Calculated properties

| formula | space group | method | result |
|---|---|---|---|
| CrGe (chromium monogermanide) | P213, no. 198 | r2SCAN meta-GGA | elastic constant (C11) 175 GPa; elastic constant (C12) 24.5 GPa; elastic constant (C44) 67.6 GPa |
| BaGa2O4 | C2 | r2SCAN meta-GGA | elastic constant (C11) 156 GPa; elastic constant (C12) 55.3 GPa; elastic constant (C13) 60.8 GPa; elastic constant (C22) 50.3 GPa; elastic constant (C23) 36.5 GPa; elastic constant (C33) 85.5 GPa |